DFT results

## HfTi4N5 in C2/m
PBEsol results
unit-cell edge length a: 10.01 Å
unit-cell edge length b: 3.026 Å
unit-cell parameter c: 7.400 Å

## zinc-blende tin carbide, B incorporated on the C sublattice, 6.25% B-doped
PBEsol results
unit-cell edge length a: 5.047 Å
mean dopant-site bond length (CN = 4): 2.204 Å
change in average atomic volume: 0.850 %

## trigonal Pt₃TeSe₅ in No. 157, Ag incorporated on the Pt sublattice, 1 of 9 replaced
rev-vdW-DF2 results
unit-cell edge length a: 6.674 Å
unit-cell parameter c: 5.009 Å
mean dopant-site bond length (CN = 6): 2.704 Å
change in average atomic volume: 0.352 %

## orthorhombic Zr₄TiCN₄ in No. 71
r²SCAN results
unit-cell edge length a: 3.229 Å
unit-cell edge length b: 4.537 Å
unit-cell parameter c: 16.11 Å

## tetragonal Mg₄ZnO₅ in No. 87, In incorporated on the Zn sublattice, 1 of 4 replaced
PBE results
unit-cell edge length a: 6.837 Å
unit-cell parameter c: 4.305 Å
mean dopant-site bond length (CN = 6): 2.247 Å
change in average atomic volume: 3.415 %

## orthorhombic ZrTa₂C₃ in No. 71
r²SCAN results
unit-cell edge length a: 3.206 Å
unit-cell edge length b: 4.545 Å
unit-cell parameter c: 9.634 Å

## half-Heusler yttrium platinum antimonide, Sn incorporated on the Sb sublattice, 1 of 8 replaced
PBE results
unit-cell edge length a: 6.621 Å
mean dopant-site bond length (CN = 4): 2.858 Å
change in average atomic volume: 0.285 %

## cubic hafnium ditelluride in No. 227
r²SCAN results
unit-cell edge length a: 11.54 Å
ρ: 7.493 g cm⁻³
avg. NN distance rNN: 2.897 Å
separation of the closest pair of atoms: 2.897 Å